DFT results

Formula & Case & Method & Remark & Result \\
\hline
loss of H⁺ from [CrF2(H2O)4]⁺ to give [CrF2(OH)(H2O)3] in water & - & ωB97M-V/C-PCM//B3LYP-D4 with no outer waters and a literature proton hydration energy & the same calculation in ωB97M-V/SMD missed its lab check & acidity constant pK_a at 25 °C 2.0 \\
aqueous-phase deprotonation step [Si(H3SiO4)2(OH)2] → [Si(H2SiO4)(H3SiO4)(OH)2]⁻ + H⁺ & ligand, in any protonation state: silicate & PBE0-D3(BJ)/SMD//B3LYP-D4 with 12 explicit outer waters & the same calculation in ωB97M-V/SMD missed its lab check; the method's mean absolute error on like measurements is 2.2 log units & acidity constant pK_a at 25 °C 3.0 \\
loss of H⁺ from [Cu(C2H7NO)(H2O)]⁺ to give [Cu(C2H7NO)(OH)] in water & ligand, in any protonation state: ethanolamine & r²SCAN-D4/SMD//B3LYP-D4 with 12 explicit outer waters & the same calculation in ωB97M-V/SMD missed its lab check; the method's mean absolute error on like measurements is 2.6 log units & acidity constant pK_a at 25 °C 3.8 \\
the aqueous equilibrium [Al(C4H4O6)(H2O)4]⁺ ⇌ [Al(C4H3O6)(H2O)3] + H2O + H⁺ & ligand, in any protonation state: L-tartrate & ωB97M-V/SMD//B3LYP-D4 with no outer waters and a literature proton hydration energy & this method missed its lab check; the method's mean absolute error on like measurements is 4.1 log units & acidity constant pK_a at 25 °C -1.8; standard reaction Gibbs energy at 25 °C -10.0 kJ mol⁻¹ \\
aqueous equilibrium [Ce(NH3)(H2O)8]³⁺ ⇌ [Ce(NH3)(OH)(H2O)6]²⁺ + H2O + H⁺ & - & r²SCAN-D4/SMD//B3LYP-D4 with no outer waters and a literature proton hydration energy & the same calculation in ωB97M-V/SMD missed its lab check; the method's mean absolute error on like measurements is 4.0 log units; Ce's f orbital was held fixed, which can move it by several kJ/mol & acidity constant pK_a at 25 °C 7.6 \\
ionization equilibrium [CrF4(H2O)2]⁻ ⇌ H⁺ + [CrF4(OH)(H2O)]²⁻ in water & - & ωB97M-V/SMD//B3LYP-D4 with 12 explicit outer waters & this method missed its lab check; the method's mean absolute error on like measurements is 1.6 log units & acidity constant pK_a at 25 °C 9.7; standard reaction Gibbs energy at 25 °C 55.4 kJ mol⁻¹ \\
the aqueous equilibrium [VO2Cl(H2O)3] ⇌ [VO2Cl(OH)]⁻ + 2 H2O + H⁺ & - & ωB97M-V/SMD//B3LYP-D4 with 12 explicit outer waters & this method missed its lab check; the method's mean absolute error on like measurements is 1.6 log units & acidity constant pK_a at 25 °C -0.9; standard reaction Gibbs energy at 25 °C -5.2 kJ mol⁻¹ \\
the aqueous equilibrium C6H7O7⁻ ⇌ C6H6O7²⁻ + H⁺ & ligand, in any protonation state: citrate & ωB97M-V/SMD//B3LYP-D4 with 12 explicit outer waters & the method's mean absolute error on like measurements is 1.1 log units & acidity constant pK_a at 25 °C 6.1; standard reaction Gibbs energy at 25 °C 35.1 kJ mol⁻¹ \\
the aqueous equilibrium [AlCl(H2O)5]²⁺ ⇌ [AlCl(OH)(H2O)4]⁺ + H⁺ & - & LC-ωPBE-D3(BJ)/SMD//B3LYP-D4 with no outer waters and a literature proton hydration energy & the same calculation in ωB97M-V/SMD missed its lab check; the method's mean absolute error on like measurements is 4.1 log units & acidity constant pK_a at 25 °C 1.2 \\
solution equilibrium C7H6O3 ⇄ C7H5O3⁻ + H⁺ (solvent: water) & ligand, in any protonation state: salicylate & ωB97M-V/SMD//B3LYP-D4 with 12 explicit outer waters & the method's mean absolute error on like measurements is 1.1 log units & acidity constant pK_a at 25 °C 2.7; standard reaction Gibbs energy at 25 °C 15.6 kJ mol⁻¹ \\
aqueous-phase deprotonation step [Pt(OH)2(H2O)2] → [Pt(OH)3(H2O)]⁻ + H⁺ & - & PBE0-D3(BJ)/SMD//B3LYP-D4 with 12 explicit outer waters & the same calculation in ωB97M-V/SMD missed its lab check; the method's mean absolute error on like measurements is 2.2 log units & acidity constant pK_a at 25 °C 6.9 \\
aqueous-phase deprotonation step [Pt(OH)4(H2O)2] → [Pt(OH)5(H2O)]⁻ + H⁺ & - & PBE0-D3(BJ)/SMD//B3LYP-D4 with no outer waters and a literature proton hydration energy & the same calculation in ωB97M-V/SMD missed its lab check; the method's mean absolute error on like measurements is 4.1 log units & acidity constant pK_a at 25 °C 6.3 \\